formula & symmetry & system & functional & remark & result \\
\hline
gallium arsenide (GaAs) & - & Zr$_{Ga}$ & r²SCAN with HSE06 band edges & - & zero-phonon line for hole capture in charge state 0 1.05 eV; lattice relaxation energy for hole capture by the 0 charge state 0.10 eV; luminescence peak if a centre of charge 0 captures a hole radiatively 0.95 eV; full width at half maximum of the emission band at 300 K for hole capture at charge 0 0.17 eV \\
(001)-oriented LaIr$_2$Ge$_2$ surface & #129 & outermost layer half a layer of La, subsurface Ge & DFT (r2SCAN) & - & electron work function 2.17 eV \\
(010)-oriented TlTi$_5$Se$_8$ surface & #12 & outermost layer TlTi$_5$Se$_8$, subsurface TlTi$_5$Se$_8$ & DFT (r2SCAN) & - & surface energy 0.65 J m-2 \\
(10-12)-oriented NiMnSe$_2$ surface & #164 & outermost layer Se, subsurface NiMn & DFT (r2SCAN) & - & local magnetic moment of the topmost Mn atoms 4.25 μB; local magnetic moment of the topmost Ni atoms 1.15 μB \\
ordered Ga$_{0.2}$Al$_{0.8}$P & #44 & P$_{i}$, in the growth that favours it most & r²SCAN with HSE06 band edges & - & defect formation energy at mid-gap 3.51 eV \\
Y$_{3.833}$Sc$_{2.167}$WO$_{12}$ & #148 & random alloy & DFT (r2SCAN) & - & mean nearest-neighbour Y–O distance 2.28 Å; mean nearest-neighbour Sc–O distance 2.17 Å \\
(20-1)-oriented TeSe$_5$ surface & #5 & outermost layer half a layer of Se, subsurface Se and Se, from the bulk band edges & hybrid DFT (HSE06) & - & ionization potential (IP) 5.40 eV \\
zinc-blende InP & F-43m & Mg on In's site next to P on In's site & DFT (r2SCAN) & - & (+/0) charge transition level above the VBM 0.92 eV; (0/-) charge transition level above the VBM 1.06 eV \\
ZrSnS$_3$ & #62 & Sb$_{Sn}$, in the growth that favours it most & r²SCAN+rVV10 with HSE06 band edges & further charges may be stable & defect formation energy at the valence band maximum (q = +1) -0.76 eV \\
B-niobium pentoxide & - & N$_{O}$, site 8f at 0.11 0.45 0.97 & r²SCAN with HSE06 band edges & - & zero-phonon line for electron capture in charge state 0 2.26 eV; reorganization energy for electron capture by the q = 0 defect 0.89 eV; mean phonon energy E$_{ph}$ for capture of an electron by the 0 charge state 66 meV; lower-bound Huang-Rhys factor for capture of an electron by the defect with charge 0 13.6; classical CC-diagram barrier to nonradiative electron trapping by a defect of charge 0 0.53 eV; luminescence band maximum for radiative capture of an electron by the defect with charge 0 1.37 eV \\
Ag$_2$CdO$_4$ & #88 & Co$_{Cd}$, in equilibrium with the phases into which the crystal would decompose & r²SCAN with HSE06 band edges & further charges may be stable & defect formation energy at the valence band maximum (q = +1) 1.00 eV; defect formation energy at the valence band maximum (q = 0) 2.34 eV \\
(101)-oriented V$_6$Ga$_2$C surface & #139 & outermost layer V, subsurface V$_2$Ga & DFT (r2SCAN) & - & shift of the outer V atoms toward the vacuum, relative to the slab midplane 0.22 Å \\
silicon (Si) & - & (Zn$_{Si}$ + Zn$_{Si}$) complex & hybrid DFT (HSE06) & shallow levels aren't counted & upper limit of the stable charge-state range 1 e; minimum stable defect charge q -2 e \\
La3CuGeS7 & P63 & N on S's site, site 6c at 0.11 0.59 0.73, in the growth that favours it most & r²SCAN with HSE06 band edges & further charges may be stable & defect formation energy at mid-gap 2.24 eV \\
alpha-Al2O3 & R-3c & Cl on O's site & hybrid DFT (HSE06) & the host may rearrange around Cl_O(-1); shallow levels aren't counted & minimum stable defect charge q -1 e \\
Te$_{0.074}$Zr$_{0.926}$Se$_2$ & #164 & random alloy & r²SCAN+rVV10 & - & heat of formation -1.45 eV atom⁻¹ \\